Calculated properties

* gaseous Cu(acac)(CO), name: (acetylacetonato)(carbonyl)copper: ωB97M-V without VV10//ωB97X-D3(BJ) dipole moment 0.52 D
* pair of neutral Si and Cd atoms in vacuum, most stable electronic state found, plus sign indicates excess positive charge on the Cd side: scalar-relativistic r2SCAN dipole moment (0.5 Å apart) 0.47 D, dipole moment (0.6 Å apart) 1.57 D, dipole moment (0.7 Å apart) 2.21 D, dipole moment (0.8 Å apart) 1.69 D, dipole moment (0.9 Å apart) 0.86 D, dipole moment (1 Å apart) -0.82 D
* gaseous SnF2Cl, name: chlorodifluorotin: ωB97M-V without VV10//ωB97X-D3(BJ) dipole moment 2.85 D
* gaseous Ir(N(CH3)2)(CO)2: ωB97X-D3(BJ) dipole moment 2.87 D
* pair of neutral Rb and Ir atoms in vacuum, most stable electronic state found, plus sign indicates excess positive charge on the Ir side: scalar-relativistic r2SCAN dipole moment (0.35 Å apart) -2.41 D, dipole moment (0.4 Å apart) -3.29 D, dipole moment (0.45 Å apart) -2.61 D, dipole moment (0.5 Å apart) 1.24 D, dipole moment (0.6 Å apart) 3.45 D, dipole moment (0.7 Å apart) 2.24 D
* gaseous Hf(NEt2)3, name: tris(diethylamido)hafnium: ωB97M-V without VV10//ωB97X-D3(BJ) dipole moment 0.77 D
* gaseous Ti(C5H5)(C3H3N2)Cl2 (C3H3N2 has SMILES c1cn[n-]c1), from the crystal with space group Pbca, 8 formula units per primitive cell: rev-vdW-DF2 dipole moment 4.88 D, mean Ti-Cl bond length 2.263 Å, mean Ti-N bond length 2.044 Å, mean Ti-C bond length 2.372 Å
* pair of neutral Na and In atoms in vacuum, most stable electronic state found, plus sign indicates excess positive charge on the In side: scalar-relativistic r2SCAN dipole moment (0.5 Å apart) -0.36 D, dipole moment (0.6 Å apart) 0.36 D, dipole moment (0.7 Å apart) 0.25 D, dipole moment (0.8 Å apart) -0.05 D, dipole moment (0.9 Å apart) 1.26 D, dipole moment (1 Å apart) -3.34 D
* gaseous Hf(CF3)(OMe)3: PBE0-D3(BJ) dipole moment 5.08 D, HOMO energy -7.83 eV, calculated HOMO-LUMO gap 7.30 eV, zero-point energy 360.4 kJ/mol, standard entropy at 298 K 558 J/(mol K), harmonic wavenumber of the strongest infrared band 1218 cm-1
* gaseous PtOBr, name: bromooxoplatinum: ωB97M-V without VV10//ωB97X-D3(BJ) (remark: a ground state's spin is unsure; spin-contaminated) dipole moment 1.10 D
* pair of neutral Ar and Kr atoms in vacuum, most stable electronic state found, plus sign indicates excess positive charge on the Kr side: scalar-relativistic r2SCAN dipole moment (3 Å apart) -0.07 D, dipole moment (3.25 Å apart) -0.03 D, dipole moment (3.5 Å apart) -0.02 D
* gaseous AlF3: ωB97X-D3(BJ) dipole moment 0.00 D